DFT results

dissociation of Co(CO)4* into Co(CO)3* and CO* on the Si-terminated CoSi2(111) slab precovered by CH3 at 5.4 per nm², slab cell with a surface area of 1.12 nm²
functional: RPBE//rev-vdW-DF2
remark: the surface itself rearranges; only an estimate, as no saddle converged
forward barrier Ea,fwd, referenced to the adsorbed reactant: 0.39 eV

a-InGaZnO (In:Ga:Zn = 2:3:1), O atom (bonded to 1 In, 1 Ga and 1 Zn; 3.21 Å from the defect) at interstitial H (charge -1; as a hydroxyl; nearest metals Zn at 2.4 Å, Zn at 2.5 Å, In at 2.6 Å, Ga at 2.9 Å and Ga at 3.3 Å)
functional: HSE06 on r2SCAN geometries
remark: such values missed their lab check; a learned potential made the glass; metals trap two of the electrons, and in HSE06 such forms are almost never as stable as charge +1; includes a lasting rearrangement of the glass
¹⁷O C_Q: 4.64 MHz

Si(100)(2×1)-H, one H atop each dimer atom, etch step F2(g) → 2 F (together on a further Si), with the surface's Si-Si and Si-H parted, and Si-H formed (the first reaction of F2 near the Si-Si dimer bond of (*Si)2(*SiH)SiF), 1.18 nm² slab cell
functional: transition-state theory on r2SCAN+rVV10
remark: this method missed its lab check on barriers; another bond may react more easily; the saddle may be that of another motion
base-10 logarithm of the forward rate per unoccupied site in s⁻¹, from the gas at 1 Torr, 250 °C: 4.6
base-10 logarithm of the forward rate per unoccupied site in s⁻¹, from the gas at 1 Torr, 600 °C: 4.5

the reaction Ni(CO)4* → Ni(CO)3* + CO* on Ni-terminated δ-Ni2Si(100) (axes b < a < c) precovered with 7.6 H per nm², 1.05 nm² cell
functional: rev-vdW-DF2
remark: this method missed its lab check on clean surfaces' barriers; the barrier may be too high, as the path starts above the reactants' lowest state; the layer rearranges into a higher form than its reference, and a lower one may exist
transition-state energy relative to the gas-phase reactant: -1.31 eV

Al(CH3)3* decomposition into Al(CH3)2* and CH3* on the Rh(111) surface carrying 1.9 acac groups per nm², 1.57 nm² cell, acac: acetylacetonate
functional: harmonic transition-state theory on rev-vdW-DF2
remark: this method missed its lab check on clean surfaces' barriers; an adsorbed state may be short-lived; may be too fast, as any rise to the separated fragments isn't counted
log10 of the rate constant of the forward reaction in s⁻¹ at 200 °C: 12.0
log10 of the rate constant of the forward reaction in s⁻¹ at 300 °C: 12.2
log10 of the rate constant of the forward reaction in s⁻¹ at 400 °C: 12.2

aqueous cleavage of the Si-O bond of SiF-O at a corner of the cube Si8O12, whose other corners bear H (a cluster model of SiO2) by OH⁻, associative attack at 1 molar etchant, with 3 more water molecules included explicitly
functional: LC-ωPBE-D3(BJ)/SMD//B3LYP-D4
remark: this method missed its lab check
Δ‡G at 25 °C (greatest increase from the reactants or any preceding local minimum): 60.8 kJ mol⁻¹
log10 of the pseudo-first-order Eyring rate constant per bond in s⁻¹ at 25 °C and 1 mol/L etchant: 2.1

3C-SiC:Ti (F-43m, [Ti] = 1.5×10²¹ cm⁻³, 3.12% of Si sites), neutral dopants on a regular lattice, r2SCAN cell of the dopant-free crystal, SOC off
functional: LAK on r2SCAN geometries
remark: not checked against measurements
number of itinerant carriers in the host bands per dopant: 0.00

gas-phase abstraction Sc(Me-amd)3 + H → Sc(CH3NC(CH3)NCH2)(Me-amd)2 + H2, Me-amd: N,N'-dimethylacetamidinate
functional: ωB97M-V//ωB97X-D3(BJ)
remark: this method missed its lab check on transition metals' reaction enthalpies
enthalpy change from reactants to products at 298 K: -74.3 kJ mol⁻¹
Gibbs free energy change for the reaction at 100 °C and 1 bar: -82.6 kJ mol⁻¹
Gibbs free energy change for the reaction at 200 °C and 1 bar: -85.5 kJ mol⁻¹
Gibbs free energy change for the reaction at 300 °C and 1 bar: -88.7 kJ mol⁻¹
Gibbs free energy change for the reaction at 400 °C and 1 bar: -92.1 kJ mol⁻¹

hexagonal tantalum mononitride (TaN) (P-6m2), (10-10) cleavage with Cl replacing N atoms at the fracture plane, WC-type lattice, Cl density 2.95 nm⁻² or 1 in 4 primitive plane cells, charge-neutral cell, cut between atomic layers 1.70 Å apart, exposing N on one side and Ta on the other
functional: r²SCAN
remark: r2SCAN probably overstates the clean faces' magnetism
cohesive stress at a rigid separation of 0.25 Å: 41.3 GPa
cohesive stress at a rigid separation of 0.45 Å: 50.3 GPa
cohesive stress at a rigid separation of 0.65 Å: 46.8 GPa
cohesive stress at a rigid separation of 0.9 Å: 33.4 GPa
cohesive stress at a rigid separation of 1.4 Å: 3.70 GPa
cohesive stress at a rigid separation of 2.2 Å: 0.32 GPa

diffusion of the pair of substitutional C and a vacancy on Si sites along the (011) twin boundary in MnP-type NiSi
functional: RPBE
remark: not checked against measurements
migration barrier along [100]: 1.31 eV
migration barrier along [01-1]: 1.25 eV
excess migration barrier over bulk for the easiest direction: 0.50 eV
migration barrier in the easiest direction minus the bulk's, plus the segregation energy: -0.15 eV

amorphous In-Zn oxide (In:Zn = 5:1), O atom (bonded to 4 In; 2.45 Å from the defect) at interstitial H (charge +1; as a hydroxyl; nearest metals In at 2.5 Å, In at 2.6 Å, In at 2.7 Å, In at 2.8 Å and In at 3.2 Å)
functional: HSE06 on r2SCAN geometries
remark: such values missed their lab check; a learned potential made the glass; the sign means little, as η is near 1
¹⁷O C_Q: -1.79 MHz

clean Ge(001)-2×1, band of the wag of SiH2 bonded to C and Ge (mixed with the rock of CH3 bonded to Si; Si-C stretch of CH3 bonded to Si; one mode per cell) at the reacting site after the step SiH3CH3(g) → SiH2CH3* + H* (at the two atoms of one dimer (bare Ge and bare Ge)), 2.6 nm² cell
functional: GGA-PBEsol
remark: the product may have lower forms
harm. freq.: 631 cm^-1

ordinary Hf-O bond near the o-phase Hf0.5Zr0.5O2(100)/a-Al2O3 interface, 0.0 Å into the amorphous Al2O3 from interface 1, total charge 0, reaction: among the atoms of Hf-O + H2O, a step that breaks Al-O, Al-O, Al-O and O-H and forms Zr-O, Hf-O, Al-O, Al-O, Al-O and O-H
functional: RPBE
remark: one path at one site in one model; not checked against measurements
energy change of the reaction (products minus reactants): 0.36 eV

bixbyite indium sesquioxide, Zr-on-In substitution complexed with the In vacancy (ZrIn–VIn), charge -1, spin 1/2, on the In site with 6 O at a mean 2.18 Å and the In site with 6 O at a mean 2.19 Å, about C1 symmetry, nucleus: O with 3 In at 2.16 to 2.30 Å, with the most spin
functional: HSE
remark: this charge is never the stable one
isotropic ¹⁷O hyperfine constant A_iso: -44.4 MHz
anisotropic part b of the ¹⁷O hyperfine interaction (A∥ = a_iso + 2b): -129 MHz
e²qQ/h for ¹⁷O: -14.3 MHz
asymmetry parameter of the electric-field-gradient (EFG) tensor: 0.18
Voronoi spin population of the atom: 0.890 electrons
integrated s spin density inside the atomic PAW sphere: 0.012 electrons

single Zr atom on freestanding 1T-PtS2 monolayer with one S vacancy in the top S layer
functional: HSE06+rVV10 on r2SCAN+rVV10 geometries
remark: not checked against measurements; a trap on the path costs more to leave; from below, a trap on the path costs more to leave; assumes that the spin changes freely
energy barrier for penetration through the sheet from above, measured from the landing site: 2.94 eV
crossing barrier from the lower face to the upper face, with the landed adatom as initial state: 0.42 eV

amorphous In-Ga-Zn oxide (In:Ga:Zn = 1:2:1), O atom (neighbours Ga at 1.81 Å (which has 4 O), Zn at 1.87 Å (3 O), In at 2.08 Å (5 O); 2.71 Å from the defect) at an O vacancy (charge 0; the missing O was bonded to 1 In, 1 Ga and 1 Zn; nearest metals Ga at 1.7 Å, In at 1.8 Å, Zn at 1.9 Å, Ga at 3.7 Å and In at 4.0 Å)
functional: r2SCAN with a full core hole
remark: such values missed their lab check; a learned potential made the glass
ΔE_onset (O K-edge XAS, relative to the same atom without the defect): 0.06 eV
O K-edge absorption centroid shift relative to the same atom without the defect: 0.03 eV